Formula & Theory & Remark & Adsorption energy from the free atom (negative if bound) [eV] \\
\hline
isolated Ta adatom on Cu(100) under 3% biaxial compressive strain & RPBE & the same calculation in r2SCAN+rVV10 missed its lab check on metal adatoms; functionals disagree on its spin & -3.840 \\